With DFT-r2SCAN, we obtain for monoclinic Na₃In(PO₄)₂ in #12 a ρ of 3.74 g/cc, a ΔE vs. competing phases of -14 meV per atom and a cohesive energy of 4.89 eV/atom. With r²SCAN+rVV10, we obtain for tetragonal KZn₃Sb₂As in #129 a ρ of 5.26 g/cc, a ΔE vs. competing phases of 110 meV per atom, a cohesive energy of 2.28 eV/atom and a Fermi-level density of states of 0.26 per eV per atom. Calculations on MgAgSb in P4/nmm with DFT-r2SCAN yield a ρ of 6.28 g/cc, a ΔE vs. competing phases of 117 meV per atom, a cohesive energy of 2.55 eV/atom and a Fermi-level density of states of 0.29 per eV per atom. Calculations on La2LuGe2 in P4/mbm with DFT-r2SCAN yield a ρ of 7.35 g/cc, a ΔE vs. competing phases of 40 meV per atom, a cohesive energy of 4.86 eV/atom and a Fermi-level density of states of 0.72 per eV per atom. With r²SCAN+D4, we obtain for rhombohedral (PCl₃)(P₄O₉) in #146 a ρ of 2.03 g/cc and a ΔE vs. competing phases of 74 meV per atom. With DFT-PBE, we obtain for monoclinic Na₂MgSiO₄ in #7 a ρ of 2.58 g/cc, a ΔE vs. competing phases of -21 meV per atom and a cohesive energy of 5.04 eV/atom. With DFT-PBE, we obtain for hexagonal YAuZn in #194 a ρ of 9.28 g/cc, a ΔE vs. competing phases of 9 meV per atom, a cohesive energy of 3.48 eV/atom and a Fermi-level density of states of 0.71 per eV per atom. Experimentally, Bi4Si3O12 (eulytite, I-43d) has a density of 6.76 g/cm³ (X-ray density). With DFT-r2SCAN, we obtain for Bi4Si3O12 in I-43m (no spin) a ρ of 7.28 g/cc and a cohesive energy of 5.03 eV/atom. When SnF4 (I4/mmm) is measured, the density is 4.78 g/cm³ (292 K) and the cohesive energy is 3.69 eV per atom (heats of formation). With DFT-PBE, we obtain for orthorhombic SnF₄ (stannic fluoride) in #22 a ρ of 2.82 g/cc, a ΔE vs. competing phases of 28 meV per atom and a cohesive energy of 3.89 eV/atom. Calculations on monoclinic Na₂Pb₂O₅ in #11 with DFT-r2SCAN yield a ρ of 7.24 g/cc, a ΔE vs. competing phases of 25 meV per atom and a cohesive energy of 3.74 eV/atom. Calculations on hexagonal BaCrO₃ in #194 with DFT-r2SCAN yield a ρ of 5.76 g/cc, a cohesive energy of 5.43 eV/atom and a Fermi-level density of states of 0.46 per eV per atom. With DFT-r2SCAN, we obtain for hexagonal HoNiIn in #189 a ρ of 9.57 g/cc, a ΔE vs. competing phases of 5 meV per atom and a Fermi-level density of states of 0.87 per eV per atom. With DFT-r2SCAN, we obtain for LuPdAs in F-43m a ρ of 9.67 g/cc, a cohesive energy of 4.92 eV/atom and a Fermi-level density of states of 0.00 per eV per atom. With r²SCAN+rVV10, we obtain for monoclinic Zn(OH)₂·3H₂O in #5 a ρ of 2.58 g/cc, a ΔE vs. competing phases of 23 meV per atom and a cohesive energy of 3.60 eV/atom. Calculations on monoclinic LiCrVO₃ in #12 with r²SCAN+U yield a ρ of 4.76 g/cc and a ΔE vs. competing phases of 14 meV per atom. Calculations on orthorhombic CsK₂Au₃S₃ in #63 with r²SCAN+rVV10 yield a ρ of 5.81 g/cc, a ΔE vs. competing phases of 11 meV per atom and a cohesive energy of 3.43 eV/atom.